[GGA-PBEsol] shandite-type Co3Sn2S2, (11-20) plane strained biaxially by -1%: a = 5.267 Å, lattice parameter c = 12.84 Å, density = 7.654 g/cm³, mean nearest-neighbor separation = 2.276 Å, minimum first-shell distance around S = 2.134 Å, longest S–X distance (X = first-shell neighbor) = 2.139 Å; vs experiment: unstrained Co3Sn2S2 (rhombohedral, R-3m): a = 5.37 Å, density 7.23 g/cm³ (calculated from lattice parameters)